{"formula": "Cu2HgSc2S5", "sg": "No. 8", "xc": "DFT (r2SCAN)", "avg. NN distance at the Sc site (4 neighbors) [Å]": 2.460}